Computed values

2H-MoSe<sub>2</sub> (space group P6<sub>3</sub>/mmc, hexagonal), Sn atom occupying a Mo lattice site | r2SCAN+rVV10 (remark: the spin is unsure) | number of unpaired electrons per defect of charge +1 1 | number of unpaired electrons per defect of charge 0 2 | number of unpaired electrons per defect of charge -1 1 | number of unpaired electrons per defect of charge -2 0.0 | m<sub>loc</sub>(Sn), q = +1, PAW-sphere projection 0.00 Bohr magnetons | m<sub>loc</sub>(Sn), q = 0, PAW-sphere projection 0.00 Bohr magnetons
CH<sub>3</sub>I* → CH<sub>3</sub>* + I* on the Si-terminated (10-11) surface of hexagonal MoSi<sub>2</sub> | optB88-vdW//rev-vdW-DF2 (remark: not checked against measurements; the surface itself rearranges) | reaction energy E<sub>rxn</sub>, non-interacting separate adsorbates -1.68 eV
Chevrel-phase YMo6S8 (space group R-3), r2SCAN structure | PBEsol + Boltzmann transport with a constant relaxation time (remark: the same calculation in r2SCAN missed its lab check on Hall coefficients for a constant mean free path; so anisotropic that a polycrystal's value can lie far from the mean) | weak-field ordinary Hall coefficient at 295 K with the magnetic field along the a axis 12.5 ×10⁻¹⁰ m³/C | initial slope dρ_H/dB of the ordinary Hall resistivity at 295 K for B ∥ c (negative if electron-like) 57.3 ×10⁻¹⁰ m³/C | directional mean of the ordinary Hall coefficient for ω<sub>cτ</sub> ≪ 1 at 295 K (R<sub>H</sub> < 0 for electrons) 27.4 ×10⁻¹⁰ m³/C
adsorbed CH<sub>3</sub>CH<sub>2</sub>CH<sub>2</sub> on Sc–Si-terminated ScSi(010) (lattice constants ordered c < a < b) | optB88-vdW//rev-vdW-DF2 (remark: the same calculation in rev-vdW-DF2 missed its lab check; the program warned about an electronic state) | formation energy relative to CH<sub>4</sub>(g) and H<sub>2</sub>(g) 1.13 eV
antipolar orthorhombic (Pbca) ZrO<sub>2</sub> doped with 6.25 cat.% Mn, charge-compensated by oxygen vacancies on 3.12% of the O sites, cell and ions relaxed to zero stress, single Zr<sub>30</sub>Mn<sub>2</sub>O<sub>62</sub> SQS cell | PBEsol (remark: not checked against measurements) | shortest axis of the pseudocubic unit cell 5.014 angstrom | b<sub>pc</sub> (a<sub>pc</sub> ≤ b<sub>pc</sub> ≤ c<sub>pc</sub>) 5.093 angstrom | longest pseudocubic lattice parameter 5.240 angstrom
F-terminated Si(111) with one F per top-layer Si atom, etch step (*Si)3SiF + H2O(g) + H2O(g) → (*Si)3Si(OH) + HF(g) + H2O(g) (H2O replacing F, with a second H2O as the proton's relay), 1.15 nm² supercell | ωB97M-V//r2SCAN+rVV10 with a CCSD(T) cluster correction (remark: r2SCAN+rVV10 missed its lab check on barriers) | energy barrier from the adsorbed state 0.34 eV | E<sub>TS</sub> relative to the separated reactants -0.26 eV | energy barrier of the back reaction from the adsorbed products 0.28 eV | overall activation energy with desorption included, taken as the largest climb from any state to a later one 0.85 eV
amorphous indium gallium oxide with an atomic In:Ga ratio of 1:5, O atom (bonded to 3 Ga; 2.79 Å from the defect) at interstitial H (charge -1; as H on metal; nearest metals Ga at 1.6 Å, Ga at 2.6 Å, Ga at 3.1 Å, Ga at 3.2 Å and Ga at 3.3 Å) | r2SCAN (remark: not checked against measurements; a learned potential made the glass; usually not the lowest form at this charge; without the cell's charged background, about 0.2 eV higher per unit of positive charge; with the core hole its sign may differ) | initial-state oxygen 1s core-electron binding energy minus its mean value in the film without defects -0.07 eV | O 1s BE shift (initial state only, same atom, defective minus pristine) -0.21 eV
polar orthorhombic ZrO<sub>2</sub> whose cation sites are 3.12% Al and 3.12% Y, with 1.56% of the O sites vacant to compensate, cell and ions relaxed to zero stress, single Zr<sub>30</sub>AlYO<sub>63</sub> SQS cell | r2SCAN+rVV10 (remark: not checked against measurements) | a-axis lattice constant 5.275 angstrom | lattice constant b 5.070 angstrom | lattice constant c 5.100 angstrom